DFT results

SrPt2B2 (Fddd) was studied in PET-OMat-S (machine-learned potential), where its bulk modulus K equals 139 GPa.
Within PET-OMat-S (machine-learned potential), Ba2Pd6SiAs (R-3m) is found to have a bulk modulus K of 83 GPa.
Within PET-OMAD-S (machine-learned potential), Cu$_3$Pd$_4$Pt (Pmmm, orthorhombic) is found to have a bulk modulus K of 187 GPa.
Within Stillinger-Weber (force field), ordered HgS$_{0.6}$Se$_{0.4}$ (Cm, monoclinic) is found to have a bulk modulus K of 61 GPa.
Within GGA-PBEsol, AlPtMo (Cmmm, orthorhombic) is found to have a bulk modulus K of 212 GPa.
AgCu$_2$Ga (P4/mmm, tetragonal) (at the lattice parameters of AuCu$_2$Ag) was studied in HSE06, where its bulk modulus K equals 85 GPa.
Within PET-MAD-S 1.6 (machine-learned potential), SnMgPb$_2$Se$_2$S$_2$ (Pm, monoclinic) is found to have a bulk modulus K of 47 GPa.
Within MACE-MPA-0 (machine-learned potential), Cd4MgS3Te2 (Cm) is found to have a bulk modulus K of 43 GPa.
Within SevenNet-l3i5 (machine-learned potential), CoWGe (Pnma, orthorhombic) (remark: doubtful: it relaxed to a cell whose proportions differ from the given one's by over 8%) is found to have a bulk modulus K of 230 GPa.
Within GGA-PBEsol, GaHf$_4$S$_8$ (F$\bar{4}$3m, cubic) (at the lattice parameters of Ti$_4$GaS$_8$) is found to have a bulk modulus K of 117 GPa.
Ni$_3$Zn$_2$Co$_2$ (R3m, rhombohedral) was studied in SevenNet-l3i5 (machine-learned potential), where its bulk modulus K equals 149 GPa.
Cd$_4$HgSe$_2$Te$_3$ (R3m, rhombohedral) was studied in Stillinger-Weber (force field), where its bulk modulus K equals 46 GPa.
Within HSE06, VRuCoGa (P4mm) is found to have a bulk modulus K of 186 GPa.
MnCaPH (P6$_3$mc, hexagonal) was studied in MACE-MPA-0 (machine-learned potential) (remark: not the ground state), where its bulk modulus K equals 44 GPa.
Within PET-MAD-S 1.6+D3(BJ) (machine-learned potential), CO$_2$ (P4$_2$/mnm, tetragonal) (at a pressure of 1.5 GPa) is found to have a bulk modulus K of 19 GPa. When CO2 (Pa-3) at ambient pressure is measured, the bulk modulus is 6.35 GPa (150 K, adiabatic).
ScInB$_2$N$_4$ (I$\bar{4}$2m, tetragonal) was studied in r²SCAN, where its bulk modulus K equals 219 GPa.
Within GGA-PBEsol, Ru$_3$Cr (Pm$\bar{3}$m, cubic) (at the lattice parameters of CrCo$_3$) is found to have a bulk modulus K of 887 GPa.
Ga$_3$Rh$_2$Fe (P4/mmm, tetragonal) was studied in HSE06, where its bulk modulus K equals 212 GPa.
FeTa$_3$ (Pm$\bar{3}$n, cubic) was studied in r²SCAN, where its bulk modulus K equals 228 GPa.
Ba3SSe2 (P-3m1) was studied in GGA-PBEsol, where its bulk modulus K equals 42 GPa.
Within PET-OMat-S (machine-learned potential), Zr4NiSi4 (C2/m) is found to have a bulk modulus K of 140 GPa.
CsSrP (P4/nmm) was studied in MACE-MPA-0 (machine-learned potential), where its bulk modulus K equals 21 GPa.
Within GGA-PBEsol, HgAgLa$_2$ (Fm$\bar{3}$m, cubic) is found to have a bulk modulus K of 58 GPa.
Within EAM (force field), Cu$_3$Pt$_2$Co$_2$ (C2/m, monoclinic) is found to have a bulk modulus K of 169 GPa.
HfZr$_4$SiN$_2$ (P$\bar{6}$m2, hexagonal) was studied in SevenNet-0 (machine-learned potential), where its bulk modulus K equals 128 GPa.
Within EAM (force field), Pd$_2$Pt$_7$ (P$\bar{6}$2m, hexagonal) is found to have a bulk modulus K of 233 GPa.
Li2NbVS4 (P-6m2) was studied in GGA-PBEsol, where its bulk modulus K equals 88 GPa.
Within PET-OMat-S (machine-learned potential), SnRb$_2$Cl$_4$ (C2/m, monoclinic) (remark: doubtful: it relaxed to a cell whose proportions differ from the given one's by over 8%) is found to have a bulk modulus K of 10 GPa.
diamond cubic Sn was studied in r²SCAN, where its bulk modulus K equals 43 GPa. When it is measured, the bulk modulus is 42.6 GPa (α (diamond cubic)).
Within GGA-PBEsol, Ir$_8$Mo (I4/mmm, tetragonal) is found to have a bulk modulus K of 376 GPa.
MoCu3S4 (P-43m) (on the lattice of MoCu3Se4) was studied in r²SCAN, where its bulk modulus K equals 29 GPa.
HfSi$_6$C$_3$Ge$_4$ (R3m, rhombohedral) was studied in PET-MAD-S 1.6 (machine-learned potential), where its bulk modulus K equals 109 GPa.